Calculated properties

crystal  space group  system  method  remark  result
KAuSe₂  No. 127  hole carriers  HSE06 + spin-orbit coupling  -  thermoelectric power at 900 K and a carrier density of 1e+18 cm⁻³ 762 uV/K; thermoelectric power at 900 K and a carrier density of 1e+19 cm⁻³ 566 uV/K; thermoelectric power at 900 K and a carrier density of 1e+20 cm⁻³ 371 uV/K; thermoelectric power at 900 K and a carrier density of 1e+21 cm⁻³ 195 uV/K
Tl₄HgBr₆  No. 128  -  r2SCAN+rVV10  -  Tl-site field-gradient asymmetry parameter 0.24; principal EFG component Vzz at the Hg site -36.0 ×10²¹ V/m²; Hg-site field-gradient asymmetry parameter 0.00; magnitude of the Hg quadrupole coupling constant 337 MHz; highest nuclear quadrupole resonance frequency of mercury 168 MHz
sodium trichloromercurate (NaHgCl₃)  No. 62  -  r2SCAN+rVV10  -  principal EFG component Vzz at the Hg site -41.5 ×10²¹ V/m²; Hg-site field-gradient asymmetry parameter 0.08
CaGaGe  No. 194  hole carriers  r2SCAN + spin-orbit coupling  The undoped crystal's own electrons and holes change the coefficient by 10 μV/K or more up to 10²¹ per cm³ at 300 K, up to 10²¹ at 600 K and up to 10²¹ at 900 K, and the second set's often at heavier doping and lower temperature too. Those values, of which some even have their sign reversed, hang on the overlap, and on giving electrons and holes the same relaxation time. r2SCAN can close a real gap. HSE06 gives these bands no gap  thermoelectric power at room temperature and a carrier density of 1e+18 cm⁻³ -18 uV/K; thermoelectric power at room temperature and a carrier density of 1e+19 cm⁻³ -18 uV/K; thermoelectric power at room temperature and a carrier density of 1e+20 cm⁻³ -18 uV/K
a-O₆₆.₆₇Zr₃₃.₃₃  -  substitutional Fe on the Zr site (FeZr), site-averaged  HSE06 hybrid DFT  this method failed its lab check; a learned potential made the glass  transition level ε(1-/0) measured from the VBM 1.05 eV; transition level ε(1-/0) measured down from the CBM 4.16 eV; transition level ε(2-/1-) measured from the VBM 3.34 eV; transition level ε(2-/1-) measured down from the CBM 1.87 eV
Ba2Ag2SbP  P-6m2  -  HSE06 + spin-orbit coupling  -  intrinsic c-axis thermopower at room temperature -51 uV/K
Ti₄NbMn₅  No. 123  -  r2SCAN meta-GGA  -  energy above the convex hull 18 meV atom⁻¹
KBe2B3O7  C2/c  at 300 K  r2SCAN meta-GGA  -  100 × τ_4ph⁻¹/τ_total⁻¹ for heat-carrying modes 15; percentage of lattice thermal conductivity from wave-like tunnelling 10